| Formula | System | Functional | Remark | Transition level above valence band of Al0.25Ga0.75N (-1/-2) [eV] |
|---|---|---|---|---|
| Al₂O₃/Al₀.₂₅Ga₀.₇₅N(0001) interface with a nearby oxygen vacancy | N-face (0001̄) Al₀.₂₅Ga₀.₇₅N/a-Al₂O₃ interface 2, 1.1 Å into the Al₂O₃ | HISS | one site in one model; one charge is only metastable; the glass itself may hold the carrier; the defect moves or rebonds away from this site; the same calculation in HSE06 missed its lab check | 4.86 |